Calculated properties

* pristine Mo(110), surface Mo atom (bonded to 10 Mo, and to 2 C of the adsorbate; 0.2 Å above the adsorbate-free surface's top heavy atom; one of 2 alike) beside intact adsorbed MgCp2, coverage = 0.89/nm2: RPBE ΔSCF on r²SCAN+rVV10 geometries (remark: its lab check passed, but had no case like this; partly dissociated, with a bond stretched by over 18%) ΔBE(Mo 3d5/2) vs. the substrate peak -0.03 eV
* bare Pt(111), Mo atom (bonded to 6 C) of intact adsorbed Mo(CO)6, coverage 0.94 per nm²: PBEsol ΔSCF on r²SCAN+rVV10 geometries (remark: not checked against measurements; at best metastable, as a reacted form is lower; less sure for a transition metal in a compound) Mo 3d5/2 core-level shift vs. Mo bonded to 6 C in gaseous molybdenum hexacarbonyl (adsorbate-free surface work function added) -1.14 eV
* pristine β-Ga2O3(010), Mo atom (bonded to 6 C, and to Ga of the surface) of intact adsorbed Mo(CO)6, coverage = 0.73/nm2: HSE06 ΔSCF on r²SCAN+rVV10 geometries (remark: not checked against measurements; the surface is metastable, as it has a lower form; less sure for a transition metal in a compound) Mo 3d5/2 chemical shift relative to Mo bonded to 6 C in gas-phase hexacarbonylmolybdenum(0) 0.23 eV
* pristine Cu(111), Mo atom (bonded to 4 N) of intact adsorbed Mo(NtBu)2(NMe2)2, coverage = 0.67/nm2: PBEsol ΔSCF on r²SCAN+rVV10 geometries (remark: not checked against measurements; less sure for a transition metal in a compound) core-level Mo 3d5/2 binding-energy shift (relative to Mo bonded to 4 N in gaseous Mo(NtBu)2(NMe2)2, after adding the adsorbate-free surface's work function) -0.31 eV